Simulation summary

formula & space group & case & theory & remark & κ$_{ph}$ (T = 300 K, n$_{def}$ = 1 × 10²¹ cm⁻³) [W m⁻¹ K⁻¹] \\
\hline
3C-SiC & F-43m & Cd on Si's site, charge -2, no free-carrier scattering & PBEsol (partly with r2SCAN force constants) + T-matrix and Boltzmann transport & the same calculation in r2SCAN missed its lab check on dopants that give free carriers; the defect's scattering is probably a little low; may not be converged in the phonon mesh; rough, as it's largely extrapolated to long waves; from a small supercell, whose images affect the defect strongly & 62.2 \\